DFT results

MgCdI2 [P63/mmc] by DFT (PBEsol) -> mean electronic dielectric constant ε$_{∞}$ 5.107, long-wavelength index of refraction (isotropic average) 2.260
ordered ZnSe$_{0.5}$S$_{0.25}$Te$_{0.25}$ [I$\bar{4}$2m] by r2SCAN meta-GGA -> mean electronic dielectric constant ε$_{∞}$ 6.586, long-wavelength index of refraction (isotropic average) 2.566
InGa2AlAsP3 [Cm] by r2SCAN meta-GGA -> mean electronic dielectric constant ε$_{∞}$ 9.329, long-wavelength index of refraction (isotropic average) 3.054
RbAlBr$_{6}$ [P1] by r2SCAN meta-GGA -> mean electronic dielectric constant ε$_{∞}$ 2.771, long-wavelength index of refraction (isotropic average) 1.665
MgYInSiO$_{6}$ [R3] by DFT-LDA -> mean electronic dielectric constant ε$_{∞}$ 4.345, long-wavelength index of refraction (isotropic average) 2.084, refractive index difference n$_{e}$ − n$_{o}$ -0.055
cubic perovskite strontium hafnium oxide, at 10 GPa by HLE16 -> mean electronic dielectric constant ε$_{∞}$ 3.983, long-wavelength index of refraction (isotropic average) 1.996, refractive index difference n$_{e}$ − n$_{o}$ 0.000
Be$_{2}$RuH$_{6}$ [Fm$\bar{3}$m] by EV93 -> mean electronic dielectric constant ε$_{∞}$ 7.208, long-wavelength index of refraction (isotropic average) 2.685, refractive index difference n$_{e}$ − n$_{o}$ 0.000
Na$_{2}$SnTeO$_{6}$ [R3] by r2SCAN+D3(BJ) -> mean electronic dielectric constant ε$_{∞}$ 3.094, long-wavelength index of refraction (isotropic average) 1.759, refractive index difference n$_{e}$ − n$_{o}$ -0.198
In$_{2}$H$_{2}$O$_{2}$SeS [Pm] by HLE16 -> mean electronic dielectric constant ε$_{∞}$ 4.038, long-wavelength index of refraction (isotropic average) 2.010
ordered AgCl$_{0.75}$Br$_{0.25}$ [I$\bar{4}$2m], -1.5% uniaxial strain along [001] by DFT (PBEsol) (remark: doubtful) -> mean electronic dielectric constant ε$_{∞}$ 4.420, long-wavelength index of refraction (isotropic average) 2.102
CaRhO$_{6}$Br [P312] by DFT (PBEsol) (remark: doubtful) -> mean electronic dielectric constant ε$_{∞}$ 13.80, long-wavelength index of refraction (isotropic average) 3.715
Cs$_{2}$Pd$_{3}$Se$_{4}$ [Fmmm] by DFT (PBEsol) (remark: doubtful) -> mean electronic dielectric constant ε$_{∞}$ 7.372, long-wavelength index of refraction (isotropic average) 2.715
ordered Al$_{1.5}$Ga$_{0.5}$SSe$_{2}$ [Cm] by r2SCAN meta-GGA -> mean electronic dielectric constant ε$_{∞}$ 4.514, long-wavelength index of refraction (isotropic average) 2.125
KLu$_{2}$NbO$_{6}$ [R3] by r2SCAN+D3(BJ)-ATM -> mean electronic dielectric constant ε$_{∞}$ 3.934, long-wavelength index of refraction (isotropic average) 1.984, refractive index difference n$_{e}$ − n$_{o}$ -0.054
NbIrPb [F-43m] by DFT (PBEsol) (remark: doubtful) -> mean electronic dielectric constant ε$_{∞}$ 24.02, long-wavelength index of refraction (isotropic average) 4.901
Al2PSbO8 [Cmmm] by DFT-LDA -> mean electronic dielectric constant ε$_{∞}$ 3.756, long-wavelength index of refraction (isotropic average) 1.938